a collision-limit estimate on PBE0-D3(BJ) run on gas-phase reaction WO2(NEt2)2 → WO2(NEt2) + NEt2 (remark: not checked against measurements) finished: log10 of an upper bound on the high-pressure rate constant in s⁻¹ (200 °C) = -18.8, log10 of an upper bound on the high-pressure rate constant in s⁻¹ (300 °C) = -11.9, log10 of an upper bound on the high-pressure rate constant in s⁻¹ (400 °C) = -7.0